| Formula | Symmetry | System | Functional | Remark | Mean absolute value of the on-site magnetic moments m_i [Bohr magnetons] | Highest absolute value of the atom-resolved magnetic moments m_i [Bohr magnetons] |
|---|---|---|---|---|---|---|
| Ru | #194 | randomly placed Co atoms on Ru sites, 12.0 per 100 lattice sites, begun with parallel moments | r2SCAN on PBEsol geometries | this functional tends to overestimate metals' moments | 0.21 | 1.67 |